Calculated properties

## Be2Zn3Se2Te3 (R3m, No. 160)
DFT (PBEsol) results
average volume per atom: 23 Å³ per atom

## silver tin antimonide (Ag8Sn2Sb) (C2/m, No. 12)
DFT (PBEsol) results
E_f: 0.1 eV per atom

## Zr6RuTeSe (P-6, No. 174)
r2SCAN meta-GGA results
average volume per atom: 21 Å³ per atom

## Ca2TiSnPN3 (Pm, No. 6), -2.4% biaxial strain parallel to (001)
r2SCAN meta-GGA results
remark: doubtful: the gap is so narrow that the bands may be crossed or inverted
theoretical direct band gap: 0.275 eV

## Ta5VCo10 (Immm), +1.5% biaxial strain in the (001) plane
r2SCAN meta-GGA results
remark: doubtful: it relaxed to a cell whose proportions differ from the given one's by over 8%
electronic DOS in a window of about ±0.4 eV centered on the Fermi energy: 0.564 states/eV per atom
spin polarisation near the Fermi level: 38.33 %
maximum local spin moment: 1.679 Bohr magnetons
energy relative to the unstrained structure: 6.453 meV per atom
mean in-plane stress (negative in compression): 5.103 GPa

## Sb2AsTe (C2/m, No. 12), under +1.5% shear between [010] and [100]
r2SCAN-L results
electronic DOS in a window of about ±0.4 eV centered on the Fermi energy: 0.577 states/eV per atom

## UCuSn (P63/mmc)
CHGNet 0.3.0 (machine-learned potential) results
average volume per atom: 20 Å³ per atom

## ReNi4 (I4/m)
r2SCAN+rVV10 results
average volume per atom: 11 Å³ per atom

## Zr2Pt2Se7Te (P3m1)
MS0 results
electronic DOS in a window of about ±0.4 eV centered on the Fermi energy: 0.223 states/eV per atom

## intermetallic Sr2PdLi (P4/mmm, No. 123)
AM05 results
average volume per atom: 30 Å³ per atom

## mercury zirconium fluoride (HgZrF6) (P-31c, No. 163)
SevenNet-l3i5 (machine-learned potential) results
second-order elastic constant C44: 16.38 GPa
Poisson's ratio (Hill): 0.114
longitudinal sound speed in the polycrystalline material: 2.251 km/s
isotropic aggregate V_S: 1.486 km/s
Debye temperature from elastic constants: 184.4 K

## La3AsS3 (P21/m, No. 11)
HSE06 hybrid DFT results
theoretical band-gap energy: 0.8 eV